Computed values

crystal  space group  expt.  theory  G [GPa]  modulus of elasticity [GPa]  ν  crystallographic density Dx [g/cm3]  bulk modulus [GPa]  elastic anisotropy (universal index)
divanadium trioxide  Iba2  V2O3 (R-3c): density = 4.87 g/cm³ (293 K); V2O3 (α-Al2O3 type (trigonal), R-3c): shear modulus = 80.18 GPa (single crystal, 273 K, Hill average, ultrasonic pulse), Poisson's ratio = 0.294 (single crystal, 298 K, Hill average, ultrasonic pulse), bulk modulus = 170.4 GPa (single crystal, 298 K, adiabatic, Hill average, ultrasonic pulse)  r2SCAN+U  86.6  229  0.32  4.78  213  0.05
BaFe2(SeO3)4  P2/c  -  r2SCAN+U  25.6  66.1  0.29  4.45  52.5  0.50
CaPt4Bi12  Im-3  -  r2SCAN+rVV10  17.9  49.9  0.39  11.3  76.3  1.1
GdPdTl  P-62m  -  r2SCAN  30.3  81.8  0.35  11.5  88.5  0.70
YCr2MoO6  R3  -  r2SCAN+U  81.2  212  0.31  5.72  179  0.34
IrSiS  P21  -  r2SCAN  111  275  0.24  8.84  177  0.34
Yb2RuH6  Fm-3m  density = 7.68 g/cm³ (H6RuSr2 type)  r2SCAN  45.4  112  0.23  8.32  69.9  0.09
P2Te4O13  P21/c  density = 4.9 g/cm³ (measured density)  r2SCAN+rVV10  29.3  73.7  0.26  4.99  50.3  0.60
Ca4NiO6  R-3c  -  r2SCAN+U  72.1  181  0.26  3.96  125  0.15
Li4NiRuO6  C2  -  r2SCAN+U  72.1  178  0.24  4.54  112  0.46
TaMnNiPt  Pmmm  -  r2SCAN  115  293  0.27  14.7  212  0.66
Ba2LaMoO6  C2/m  -  r2SCAN+U  41.4  112  0.35  6.29  127  1.1